Computed values

* tetragonal ordered GaAs0.75Sb0.25 [I-42m, #121]: GGA-PBEsol bulk modulus 64 GPa
* cubic Ir3Ag [Pm-3m, #221]: GGA-PBEsol bulk modulus 300 GPa
* tetragonal Al3PN2 [I-4m2, #119]: PET-OMat-S (machine-learned potential) bulk modulus 140 GPa
* hexagonal MoSiC2 [P6_3mc, #186]: PET-OMat-S (machine-learned potential) bulk modulus 199 GPa
* NaCl-type lithium hydride: GGA-PBE bulk modulus 36 GPa; vs experiment: bulk modulus 36 GPa (NaCl)
* Na4ICl3 [Pm-3m]: GGA-PBEsol bulk modulus 22 GPa
* tetragonal AlGa2PAs2 [I-4m2, #119]: GGA-PBEsol bulk modulus 75 GPa
* L12 TiIr3 [Pm-3m]: vdW-DF2 bulk modulus 231 GPa